Simulation summary

MgYZn4 (P6/mmm), neutral Y vacancy, 36-atom cell, from the pure elements; GGA-PBEsol; defect formation energy 3.29 eV
TiPt2Se3Te3 (P3m1), Br substituting for Te (site 3 of 3), 1 in 12; rVV10; substitutional energy -0.04 eV
rhombohedral Mg4CdTe5 (No. 160), neutral tellurium vacancy defect (site 2 of 5), pure-element reservoirs, 30-atom supercell; r²SCAN; defect formation energy 4.16 eV
tetragonal YNbO4 (I41/a), (101) surface, 9.3 Å film; HSE12s (remark: doubtful: it includes the strain energy of another functional's geometry); surface energy 1.17 J m⁻²
trigonal SnPt3S4Se4 (No. 164), neutral antisite tin on the sulfur sublattice (site 1 of 2), calculated in a cell of 36 atoms; r2SCAN+rVV10; calculated width of the largest electronic gap close to EF 0.246 eV; calculated energy of the lowest unoccupied state relative to the highest occupied state 0.000 eV
monoclinic FeNi4Al (No. 12); MACE-MPA-0 (machine-learned potential) (remark: without LO-TO splitting); highest phonon wavenumber at q = 0 (without LO–TO splitting) 312 1/cm
hexagonal TiCuAl(11-20) surface (No. 187), film thickness 4.2 Å; HSE; calculated band gap 0.00 eV
Ba3Zn4Si4 (C2/m), Cd substituting for Zn (4-fold site), 1 in 12; r²SCAN; density of states N(E) averaged over approximately EF ± 0.4 eV 0.292 states/eV per atom
Ca3MnGa3Ge2 (P-62m), (10-10) surface, 6.0 Å film; HISS; density of states N(E) averaged over approximately EF ± 0.2 eV 0.483 states/eV per atom; spin polarization around the Fermi energy 17.09 %; maximum local spin moment 4.528 μ_B
tetragonal SrPdRuGe2(100) surface (No. 119), film thickness 8.4 Å; GGA-PBEsol; workfunction 3.97 eV
tetragonal Mg2YSnN (No. 123), neutral nitrogen vacancy defect, calculated in a cell of 30 atoms; r²SCAN; average outward breathing displacement of the defect's nearest neighbours 0.061 Å; greatest distance moved by any host atom 0.070 Å
Mg5In2Sn2, (001) film, about 12 Å thick (on the ordered crystal's own axes), with Al for the outermost In; r²SCAN; workfunction 3.78 eV
rhombohedral Pt2NiIn4 (No. 166); LDA; density of states N(E) averaged over approximately EF ± 0.2 eV 0.525 states/eV per atom
trigonal TiMo3Ga2C2(11-20) surface (No. 156), film thickness 4.5 Å; PET-MAD-S 1.6 (machine-learned potential); surface energy 2.44 J m⁻²
LaScPd6 (P4/mmm); r²SCAN; cell parameter a 4.103 Å; c-axis lattice parameter 8.128 Å
monoclinic silver gallium ditelluride (AgGaTe2) (No. 14), (010) slab, film thickness 4.1 Å; LDA (remark: doubtful: it includes the strain energy of another functional's geometry); surface energy 0.37 J m⁻²
tetragonal Pt9InSn2 (No. 123), neutral antisite platinum on the tin sublattice, pure-element reservoirs, 24-atom supercell; GGA-PBEsol; defect formation energy 2.30 eV
rhombohedral Bi3S4 (No. 166), iodine replacing sulfur (3-fold site), 1/16 substitution; r2SCAN+D3(BJ); substitutional energy 0.54 eV
tetragonal TaWMo5 (No. 107); SCAN+rVV10; density of states N(E) averaged over approximately EF ± 0.4 eV 0.454 states/eV per atom
rhombohedral antimony monophosphide (SbP) (No. 160); HISS; calculated band gap 0.00 eV
orthorhombic In3BiTe4 (No. 59); HISS; density of states N(E) averaged over approximately EF ± 0.4 eV 0.397 states/eV per atom
cubic Sc2Pd (No. 227), zirconium replacing scandium (14-fold site), 1/16 substitution; HSE; calculated energy of the lowest unoccupied state relative to the highest occupied state 0.000 eV
orthorhombic Sr2Au2Al(100) surface (No. 43), film thickness 8.1 Å; r2SCAN+D4+SOC; workfunction 2.90 eV
NbO-type tungsten mononitride(110) surface, film thickness 9.6 Å; rMS-RPBEl (remark: doubtful: it includes the strain energy of another functional's geometry); surface energy 3.39 J m⁻²
monoclinic Pb3Zn2S5 (No. 8), neutral antisite sulfur on the lead sublattice (site 3 of 3), pure-element reservoirs, 30-atom supercell; PET-OMat-S (machine-learned potential); defect formation energy 2.08 eV
GaMoO4F (P4/nmm), (100) surface, 16.9 Å film; r²SCAN; calculated band gap 3.41 eV
monoclinic RbNaMgO2(001) surface (No. 15), film thickness 9.3 Å; GGA-PBEsol; surface energy 0.73 J m⁻²
orthorhombic TiV2Mn(100) surface (No. 71), film thickness 5.8 Å; r²SCAN (remark: doubtful); net magnetic moment μ 0.84 Bohr magnetons per atom
monoclinic In3Al2GaP6 (No. 8); GFN1-xTB (tight binding); bulk modulus 71 GPa
SrZn3 (R-3m); GGA-PBEsol; softest optical mode frequency at q = 0 (negative if unstable) 57.48 1/cm
Ga8Sb7P (P3m1); HSE; mass density 5.405 g cm⁻³; mean distance to the closest neighbouring atom 2.563 Å; cell parameter a 8.532 Å; c-axis lattice parameter 7.022 Å; mean bond length at the P site for 4-fold coordination 2.434 Å; mean bond length at the Sb site for 4-fold coordination 2.649 Å
hexagonal NbMoSi(10-10) surface (No. 189), film thickness 6.0 Å; TASK; calculated band gap 0.00 eV